Simulation summary

* Pt3RhTe8 (No. 12): r2SCAN+rVV10 absorption cross section per particle volume (C_abs/V) for a small sphere immersed in water, 400 to 700 nm 13 μm²/μm³, absorption cross section per particle volume (C_abs/V) for a small sphere immersed in water, 700 to 1350 nm 3.8 μm²/μm³
* Na2LiIrH6 (No. 164): r2SCAN electron DOS mass mde 1.3 m₀, effective density of states in the conduction band at 300 K 3.8e+19 cm⁻³, splitting between the lowest and second-lowest conduction bands 1.35 eV, mh* 13 m₀, hole DOS mass mdh 27 m₀, effective valence band density of states (300 K) 3.6e+21 cm⁻³
* LiTmSn (No. 186): r2SCAN interband contribution to ε2 at 0.5 eV 16, interband contribution to ε2 at 0.75 eV 8.6, interband contribution to ε2 at 1 eV 14, interband contribution to ε2 at 1.25 eV 14, interband contribution to ε2 at 1.5 eV 18, interband contribution to ε2 at 2 eV 26
* V12Si3P (No. 47): r2SCAN total magnetic moment per atom 0.11 Bohr magnetons per atom
* Ba3MnTa4O15 (No. 127): HSE06 maximum absolute site-projected moment within Mn spheres 2.58 μ_B
* ScPd12Bi3 (No. 123): r2SCAN computed band-gap energy (incl. SOC) 0.00 eV
* C10H24AlN3 (P-1): r2SCAN+rVV10 C 2p orbital occupancy per atom 3.2, centre of gravity of the occupied C 2p states with respect to the top of the valence band -4.94 eV
* Ca2Pt2ZnIn3 (No. 8): r2SCAN computed energy gap 0.00 eV
* Ni9PtGe2 (No. 123): r2SCAN total magnetic moment per atom 0.31 Bohr magnetons per atom
* Mg5Rh6Si (No. 65): r2SCAN plasma frequency 5.43 eV, Fermi-surface rms average of vF 6.79 ×10⁵ m/s, bulk resistivity × electron mean free path 11.7 ×10⁻¹⁶ Ω m², lowest plasma frequency ωp 5.19 eV, maximum plasma frequency 5.83 eV, ρ0λ along the best axis 10.3 ×10⁻¹⁶ Ω m²
* Sr3Ni3Zn (No. 63): r2SCAN interband contribution to ε2 at 0.5 eV 62, interband contribution to ε2 at 0.75 eV 36, interband contribution to ε2 at 1 eV 24, interband contribution to ε2 at 1.25 eV 22, interband contribution to ε2 at 1.5 eV 19, interband contribution to ε2 at 2 eV 14
* LaYCo (No. 8): r2SCAN partial DOS of La 5d states at EF per eV and La atom 0.72, partial DOS of La 4f states at EF per eV and La atom 0.092, partial DOS of Y 4d states at EF per eV and Y atom 0.77, partial DOS of Co 3d states at EF per eV and Co atom 0.30